First-principles data

Task: estimate the LDA result for zinc substituting for aluminum (Zn_Al) in Li3Al2 (R-3m) (25% Zn doping).
Answer: mean density of states in a window of roughly ±0.4 eV centred on E_F 0.241 states/eV per atom

Task: estimate the GGA-PBE result for MnP-type platinum monosilicide(010) (slab thickness = 7.2 Å).
Answer: mean density of states in a window of roughly ±0.4 eV centred on E_F 0.396 states/eV per atom

Q: What does r²SCAN+D3(BJ) give for a neutral tungsten-site vacancy (V_W) (next to 2 Mo, 1 S and 5 Te) in W3MoS4Te4 (Pm) (24-atom host supercell) (remark: doubtful)?
A: The mean density of states in a window of roughly ±0.4 eV centred on E_F is 0.336 states/eV per atom.

Q: What does PBE+D3(BJ) give for arsenic substituting for selenium (As_Se) (next to 1 Sn and 2 Ti) in TiSnSe4 (P2/m) (1/16 substitution)?
A: The mean density of states in a window of roughly ±0.4 eV centred on E_F is 0.321 states/eV per atom.

Q: What does PBE+D3(BJ) give for a neutral selenium antisite on the molybdenum site (Se_Mo) in TaMoSe4 (P-6m2) (24-atom host supercell)?
A: The mean density of states in a window of roughly ±0.4 eV centred on E_F is 0.513 states/eV per atom.

Task: estimate the WC result for germanium-I.
Answer: mean density of states in a window of roughly ±0.4 eV centred on E_F 0.042 states/eV per atom, Voigt–Reuss–Hill shear modulus 46.62 GPa, Hill-averaged Young's modulus 113.9 GPa, c11 114.1 GPa, c12 45.24 GPa and c44 57.13 GPa
In experiments on Ge (Fd-3m), the shear modulus is 54.5 GPa (isotropic aggregate from single-crystal elastic constants), the Young's modulus is 128 GPa, the C11 is 129.2 GPa (diamond, single crystal), the C12 is 48.26 GPa (diamond, single crystal, 298 K) and the C44 is 67 GPa (single crystal, 293 K, ultrasonic).

Task: estimate the vdW-DF result for a neutral cobalt antisite on the silver site (Co_Ag) (next to 7 Ag, 3 Co and 2 Cu) in CoAg2Cu (Cm) (24-atom host supercell).
Answer: mean density of states in a window of roughly ±0.4 eV centred on E_F 0.922 states/eV per atom, DOS spin polarization near E_F -66.98 %, net spin magnetic moment per cell 11.47 μ_B and largest local magnetic moment (spin contribution) 1.708 μ_B

Task: estimate the GGA-PBE result for PdPtCd4Mg2 (Pmm2).
Answer: mean density of states in a window of roughly ±0.4 eV centred on E_F 0.376 states/eV per atom